Calculated properties

trigonal ZrGe2O6(10-11) surface [P-31m], 12.4 Å slab by MS0 → E_vac − E_CBM 3.52 eV